(100)-oriented FeMnBaAs2 surface (#119), thickness t = 3.9 Å by DFT (PBEsol) → DOS near E_F (about ±0.2 eV) 0.669 states/eV per atom, spin polarisation of the electronic states near the Fermi level -36.93 %, highest spin magnetic moment among all atomic sites 3.233 μ_B